DFT results

Q: What does HSE06 on r²SCAN+rVV10 geometries give for a freestanding Hf₀.₅Zr₀.₅O₂ membrane with (011) faces and 8 cation layers, derived from the polar oIII polymorph (Pca2_1) (polar axis c, Hf and Zr in alternate planes, with 1 × (OH⁻ added on the positive face and H⁺ added on the negative face) per 37 Å² cell) (remark: not checked against measurements; sensitive to the arrangement of H; the k-mesh can miss a band edge)?
A: The electron affinity χ of the positively poled surface, referenced to the bulk conduction band minimum is 2.52 eV and the bulk-referenced electron affinity (negative polarization face) is 1.09 eV.

Q: What does r²SCAN+rVV10 give for a freestanding HfO₂ membrane with (100) faces and 6 cation layers, derived from the polar oIII polymorph (Pca2_1) (polar axis c, with 1 H2O taken up on each face per 25 Å² cell) (remark: not checked against measurements; sensitive to the arrangement of H; the k-mesh can miss a band edge)?
A: The EA (bulk band edge, mean of both faces) is 2.24 eV.

Task: estimate the one-shot HSE06 on r²SCAN+rVV10 orbitals and geometries result for a freestanding ZrO₂ membrane with (001) faces and 6 cation layers, derived from the tetragonal P42/nmc polymorph (indexed on a 3.6 × 3.6 × 5.2 Å cell, with 2 NH3 taken up on each face per 26 Å² cell) (remark: not checked against measurements; it may have no barrier to the lower form; sensitive to the arrangement of H; only metastable; the k-mesh can miss a band edge).
Answer: EA (bulk band edge, mean of both faces) -0.58 eV